Calculated properties

| crystal | space group | case | theory | remark | result |
|---|---|---|---|---|---|
| HgBeTe2 | I-42d, tetragonal | temperature: 300 | r²SCAN+rVV10 | - | phonon thermal conductivity κ_ph in the direction where it is highest, from the Boltzmann equation with r2SCAN at 300 K 1.78 W/mK; average lattice thermal conductivity κ_L at 300 K without isotope scattering (Boltzmann transport equation, r2SCAN) 1.73 W/mK; relative weight of four-phonon processes in the scattering of heat-conducting phonons at 300 K (r2SCAN Boltzmann transport) 22.0 %; mean free path above which phonons carry half of the heat at 300 K (Boltzmann transport, r²SCAN) 114.5 nm; BTE-calculated LTC along the a axis at 300 K using r2SCAN 1.78 W/mK; r2SCAN lattice thermal conductivity κ_L in the b direction at 300 K from the phonon Boltzmann equation 1.78 W/mK |
| Hg2CdZnTe4 | I-42m, tetragonal | temperature: 300 | r²SCAN+rVV10 | - | phonon thermal conductivity κ_ph in the direction where it is highest, from the Boltzmann equation with r2SCAN at 300 K 0.98 W/mK; average lattice thermal conductivity κ_L at 300 K without isotope scattering (Boltzmann transport equation, r2SCAN) 0.89 W/mK; relative weight of four-phonon processes in the scattering of heat-conducting phonons at 300 K (r2SCAN Boltzmann transport) 37.4 %; mean free path above which phonons carry half of the heat at 300 K (Boltzmann transport, r²SCAN) 10.6 nm; BTE-calculated LTC along the a axis at 300 K using r2SCAN 0.98 W/mK; r2SCAN lattice thermal conductivity κ_L in the b direction at 300 K from the phonon Boltzmann equation 0.98 W/mK |
| CaEuB12O8N8 | C2, monoclinic | temperature: 300 | r²SCAN | without scattering by spins | phonon thermal conductivity κ_ph in the direction where it is highest, from the Boltzmann equation with r2SCAN at 300 K 17.21 W/mK; average lattice thermal conductivity κ_L at 300 K without isotope scattering (Boltzmann transport equation, r2SCAN) 10.18 W/mK; BTE-calculated LTC along the a axis at 300 K using r2SCAN 4.23 W/mK; r2SCAN lattice thermal conductivity κ_L in the b direction at 300 K from the phonon Boltzmann equation 17.21 W/mK; κ_L along c at 300 K (r2SCAN-BTE) 2.07 W/mK |
| Ra7Th(BO3)6 | R-3 | temperature: 300 | r²SCAN | - | phonon thermal conductivity κ_ph in the direction where it is highest, from the Boltzmann equation with r2SCAN at 300 K 0.77 W/mK; average lattice thermal conductivity κ_L at 300 K without isotope scattering (Boltzmann transport equation, r2SCAN) 0.65 W/mK; relative weight of four-phonon processes in the scattering of heat-conducting phonons at 300 K (r2SCAN Boltzmann transport) 32.1 %; mean free path above which phonons carry half of the heat at 300 K (Boltzmann transport, r²SCAN) 4.9 nm; BTE-calculated LTC along the a axis at 300 K using r2SCAN 0.59 W/mK; r2SCAN lattice thermal conductivity κ_L in the b direction at 300 K from the phonon Boltzmann equation 0.59 W/mK |
| SrIn2P2 | P63/mmc, hexagonal | - | r²SCAN+rVV10 | - | phonon thermal conductivity κ_ph in the direction where it is highest, from the Boltzmann equation with r2SCAN at 300 K 8.81 W/mK |
| CaPt3O6 | Immm, orthorhombic | - | r²SCAN | - | phonon thermal conductivity κ_ph in the direction where it is highest, from the Boltzmann equation with r2SCAN at 300 K 12.94 W/mK; ratio of lattice thermal conductivity to coefficient of linear thermal expansion at 300 K (r2SCAN) 1.61 MW/m |
| Li2MgNb4O8 | P2/m, monoclinic | temperature: 300, grain: 20 | r²SCAN | - | phonon thermal conductivity κ_ph in the direction where it is highest, from the Boltzmann equation with r2SCAN at 300 K 26.15 W/mK; average lattice thermal conductivity κ_L at 300 K without isotope scattering (Boltzmann transport equation, r2SCAN) 17.77 W/mK; relative weight of four-phonon processes in the scattering of heat-conducting phonons at 300 K (r2SCAN Boltzmann transport) 12.0 %; mean free path above which phonons carry half of the heat at 300 K (Boltzmann transport, r²SCAN) 28.2 nm; BTE-calculated LTC along the a axis at 300 K using r2SCAN 21.04 W/mK; r2SCAN lattice thermal conductivity κ_L in the b direction at 300 K from the phonon Boltzmann equation 26.15 W/mK |
| Rb4Pt3S5 | Fmmm, orthorhombic | - | r²SCAN | - | phonon thermal conductivity κ_ph in the direction where it is highest, from the Boltzmann equation with r2SCAN at 300 K 1.61 W/mK |